{"formula": "KZnHgAlS4", "sg": "C2", "xc": "r2SCAN", "mean separation ⟨d⟩ between mercury and its 2 closest neighbors [angstrom]": 2.401, "mean separation ⟨d⟩ between zinc and its 2 closest neighbors [angstrom]": 2.235}